Calculated properties

According to DFT (LDA), a 2D form of Sc3BiS2Se2Te2 (remark: doubtful) has a hole conductivity effective mass (directional harmonic mean) of 0.260 m_0. At the r²SCAN+D3(BJ) level, a 2D form of HfSSe (No. 8) (2L) (remark: doubtful) shows a hole conductivity effective mass (directional harmonic mean) of 0.228 m_0. At the PBE+D3(BJ) level, a 2D form of Bi3SbSe3Te3 (No. 6) (1 ML) shows a hole conductivity effective mass (directional harmonic mean) of 0.466 m_0. According to DFT-PBE, a 2D form of WMo2S6 (No. 8) (2L) has a hole conductivity effective mass (directional harmonic mean) of 0.978 m_0. At the DFT-PBEsol level, Sr4Te3S (No. 221) shows a hole conductivity effective mass (directional harmonic mean) of 0.347 m_0, a VRH shear modulus G of 23.90 GPa, an E_Hill of 59.40 GPa, a Γ-point frequency of the computational cell's topmost phonon branch of 148.0 cm^-1, a ΔH_mix relative to SrTe (Fm-3m) and SrS (Fm-3m) of 69.06 meV per atom and a Poisson's ratio (Voigt–Reuss–Hill average) of 0.242. At the DFT-r2SCAN level, GaAl3Sb2As2 (No. 6) shows a hole conductivity effective mass (directional harmonic mean) of 0.219 m_0, a VRH shear modulus G of 37.41 GPa, an E_Hill of 93.88 GPa, a ΔH_mix relative to GaAl3Sb4 (Pm) and GaAl3As4 (Pm) of 27.16 meV per atom, a Poisson's ratio (Voigt–Reuss–Hill average) of 0.255 and a hardness (Vickers, empirical estimate) of 5.650 GPa. At the PBEsol+D3(BJ) level, Al5As3Sb2 (Cm) (remark: doubtful) shows a hole conductivity effective mass (directional harmonic mean) of 0.222 m_0. According to DFT-PBEsol, B6AsN5 (No. 157) has a hole conductivity effective mass (directional harmonic mean) of 0.663 m_0, a VRH shear modulus G of 282.2 GPa, an E_Hill of 647.1 GPa, a Γ-point frequency of the computational cell's topmost phonon branch of 1025 cm^-1, a ΔH_mix relative to BAs (P63mc) and BN (P63mc) of 416.6 meV per atom and a Poisson's ratio (Voigt–Reuss–Hill average) of 0.147.